{"compound": "Al2Si2SO5", "space_group": "Cm", "method": "SevenNet-0 (machine-learned potential)", "volume per atom [A^3/atom]": 12.2}
{"compound": "TiIrZn2", "space_group": "F-43m", "method": "r²SCAN", "volume per atom [A^3/atom]": 14.3}
{"compound": "ordered Sn0.25Ge0.75O2", "space_group": "P2/m", "method": "rigid-ion Morse (force field)", "volume per atom [A^3/atom]": 10.0}
{"compound": "AuRb2F", "space_group": "R-3m", "method": "SCAN", "volume per atom [A^3/atom]": 29.8}
{"compound": "Ga5InBSb7", "space_group": "R3m", "method": "r²SCAN", "volume per atom [A^3/atom]": 28.2}
{"compound": "ordered Sc0.875Al0.125N", "space_group": "P4/mmm", "method": "PBEsol", "volume per atom [A^3/atom]": 10.8}
{"compound": "SrYSi", "space_group": "I4/mmm", "method": "HSE06", "volume per atom [A^3/atom]": 30.3}
{"compound": "Co4N", "space_group": "Pm-3m", "system": "+3% biaxial strain in the (111) plane", "method": "r2SCAN+rVV10", "volume per atom [A^3/atom]": 10.4}
{"compound": "Pt2CaBP", "space_group": "I4mm", "method": "MS-B86bl", "volume per atom [A^3/atom]": 14.8}
{"compound": "RhPdZnAl", "space_group": "P4mm", "system": "+3% uniaxial strain along [110]", "method": "PBEsol", "volume per atom [A^3/atom]": 13.6}
{"compound": "NaRb2TlF6", "space_group": "R-3", "method": "PBEsol", "volume per atom [A^3/atom]": 17.2}
{"compound": "TaZnRhAl", "space_group": "F-43m", "method": "vdW-DF3-opt2", "volume per atom [A^3/atom]": 15.0}